Calculated properties

a vertical Mo$_{0.25}$W$_{0.75}$Te$_2$/phosphorene heterostructure of monolayers was studied in HSE06 with r²SCAN's spin-orbit shift, where its theoretical energy gap of phosphorene equals 1.55 eV and its theoretical energy gap of Mo$_{0.25}$W$_{0.75}$Te$_2$ equals 1.22 eV.

a vertical cadmium chloride/ZrSeS heterostructure of monolayers was studied in HSE06 with r²SCAN's spin-orbit shift, where its theoretical energy gap of ZrSeS equals 1.38 eV and its theoretical energy gap of CdCl$_2$ equals 5.39 eV.

Within HSE06 with r²SCAN's spin-orbit shift, WSeTe on Mo0.75W0.25Te2 is found to have a theoretical energy gap of Mo$_{0.75}$W$_{0.25}$Te$_2$ of 1.33 eV and a theoretical energy gap of WSeTe of 1.49 eV.

Within HSE06 with r²SCAN's spin-orbit shift, InOBr on WTeSe is found to have a theoretical energy gap of WTeSe of 1.49 eV and a theoretical energy gap of InOBr of 3.65 eV.